[r2SCAN] Mg₂CdO₃ (space group Immm): E_form = -2.32 eV per atom
[r2SCAN] Y8ThN6 (space group R-3): theoretical density = 6.03 g/cm3, formation energy with respect to competing phases = 77 meV atom⁻¹, atomization energy per atom = 6.00 eV per atom, D(E_F) = 0.34 per eV per atom
[r2SCAN] CaAg₂Ga (space group Pnma), (111) surface: workfunction = 3.58 eV
[r2SCAN] Cu₂Ga₂TeSe₃ (space group C2): maximum directional lattice thermal conductivity at room temperature from the Boltzmann transport equation with r2SCAN = 7.63 W/m-K
[HSE06] Te₂O₅ (space group P2₁): theoretical minimum direct band gap = 3.37 eV, bandgap calculated with spin–orbit coupling (SOC) = 3.16 eV
[HSE06] Li₄Ta₃NbO₁₂ (space group R3): average volume per atom = 10.5 Å³/atom
[r2SCAN] Re₂AlSi₃ (space group P4mm): average volume per atom = 13.2 Å³/atom
[r2SCAN] Zn₂GeS₄ (space group I-4): average volume per atom = 20.7 Å³/atom
[derived from AMSET without the carriers' screening of phonons (r2SCAN's bands fitted to HSE06's, with spin-orbit coupling), and from the phonons' Boltzmann equation (r2SCAN)] Sr2PbO4-type Cd₂SnO₄: figure of merit zT at 900 K and optimal electron doping, with κ_l scaled from its 300 K value = 0.0956
[HSE06] BaGa₂O₃S (space group Imm2): average volume per atom = 17.6 Å³/atom
[r2SCAN] Cu₄HfSe₄ (space group P-43m): theoretical density = 6.69 g/cm3, formation energy with respect to competing phases = 53 meV atom⁻¹, atomization energy per atom = 4.13 eV per atom
[r2SCAN] Ho2GaSe (space group Cmcm): G-modulus = 53 GPa, Young modulus = 130 GPa
[linear response in PBEsol] BaSmAl₄ (space group F-43m): EPC constant λ = 0.49
[r2SCAN+rVV10] In₇AlSb₈ (space group F-43m), (311) surface: specific surface energy = 0.65 J/m^2
[MPB, on r2SCAN with the gap of HSE06] HgAuSeF (space group P21/m): min. pitch of two adjacent waveguides operating at 1550 nm = 1385 nm
[r2SCAN+rVV10] CdSnBi₂ (space group I-42d): E_form = 0.08 eV per atom
[r2SCAN] K₂NdAs₅O₁₅ (space group Cc) (remark: 4f moments left out): net spin moment = 0.00 μB per atom
[r2SCAN+rVV10] stibnite Sb₂S₃ (space group Pnma): theoretical minimum direct band gap = 1.59 eV; vs observed: smallest direct gap = 1.72 eV (single crystal, direct, optical absorption)
[Boltzmann equation in the hybrid HSE06+D3] beta-HgO₂, temperature: 300: orientationally averaged κ_ph at room temperature from the BTE with HSE06 force constants = 8.37 W/m-K, smallest eigenvalue of κ_lat (HSE06, phonon BTE, T = 300 K) = 2.10 W/m-K, κ_ph anisotropy ratio (max/min, 300 K, HSE06-BTE) = 9.83, avg. phonon linewidth/frequency (300 K, BTE, HSE06) = 4.68 %, relative weight of the Wigner coherence term in κ_lat at room temperature (BTE with the HSE06 hybrid functional) = 2.83 %
[r2SCAN+rVV10] Y₅HgTe₄ (space group I4/m), (100) surface: specific surface energy = 0.87 J/m^2
[r2SCAN+rVV10, for the best-conducting or the mean polarisation] Y₂Te (space group I4/mmm) (remark: above a zero of ε1 at 0.81 eV that is too damped to count): first plasmon energy E_p (best-conducting or mean polarisation) = 14.88 eV
[r2SCAN+D3] HgO (space group P3₂21): phonon frequency with the largest IR intensity = 570 cm⁻¹, IR intensity of the strongest mode = 378 km/mol per formula unit, total IR intensity per unit volume = 24.72 km/mol per Å³, fraction of the total IR intensity in the strongest line = 47 %, maximum zone-center phonon frequency without the nonanalytic correction = 592 cm⁻¹
[r2SCAN0] Sr₂Al₆O₁₁ (space group Pnnm): clamped-ion dielectric permittivity ε(∞) = 2.73, lowest optical phonon frequency ω_opt(Γ) = 52 cm⁻¹, top of the phonon spectrum at Γ with the LO–TO correction applied = 993 cm⁻¹
[r2SCAN] PbTi₃N₂ (space group P6₃/mmc): net spin moment = 0.00 μB per atom
[optB86b-vdW] Bi₂GeTe₄ (space group R-3m): net spin moment = 0.00 μB per atom
[r2SCAN] CsHgTl (space group Pnma): theoretical density = 7.78 g/cm3, formation energy with respect to competing phases = 30 meV atom⁻¹, atomization energy per atom = 1.28 eV per atom, D(E_F) = 0.20 per eV per atom
[r2SCAN+rVV10] Mo₂TeSe₃ (space group P3m1): theoretical density = 7.06 g/cm3, formation energy with respect to competing phases = 21 meV atom⁻¹, atomization energy per atom = 4.39 eV per atom
[HSE06] Sr4Ta2O9 (space group P-3c1): theoretical minimum direct band gap = 5.82 eV
[r2SCAN] L21-Ni₂TiAl: theoretical density = 6.39 g/cm3, atomization energy per atom = 5.03 eV per atom, D(E_F) = 0.831 per eV per atom; vs observed: density = 6.38 g/cm³ (DO3)
[r2SCAN] LaYO₃ (space group P3m1), temperature: 300: maximum directional lattice thermal conductivity at room temperature from the Boltzmann transport equation with r2SCAN = 4.58 W/m-K, isotropic average of the lattice thermal conductivity tensor at room temperature without isotopic disorder (phonon Boltzmann equation, r2SCAN meta-GGA) = 4.29 W/m-K, four-phonon contribution to the total scattering rate of heat-carrying phonons at room temperature (BTE, r2SCAN) = 14.3 %, MFP below which phonons contribute 50% of κ_lat at room temperature (r²SCAN, BTE) = 19.3 nm, lattice contribution to the thermal conductivity along a at room temperature (Boltzmann transport, r2SCAN functional) = 4.15 W/m-K, κ_lat,b (300 K, BTE, r2SCAN) = 4.15 W/m-K
[r2SCAN, from the optical spectrum] Hf₃Zn₃N (space group Fd-3m): free-carrier plasma energy = 2.02 eV
[r2SCAN] MnCo8 (space group I4/mmm): K_0 = 195 GPa